First-principles data

With rev-vdW-DF2, we obtain for the band of the O-H stretch of weakly hydrogen-bonded OH bonded to Si (the higher in wavenumber of 2 such; one mode per cell) at the reacting site before the step O-SiMe3* + AlMe2(OiPr) → O-AlMe(OiPr)* + SiMe4 (earlier: SiMe3(NMe2) binds at O-H and loses NMe2 as HNMe2) on SiO2(101) (α-cristobalite, 4.9 single silanols/nm²) (1.6 nm² supercell) (remark: such values missed their lab check in r2SCAN+rVV10) a band position (harmonic approximation) of 3618 cm⁻¹.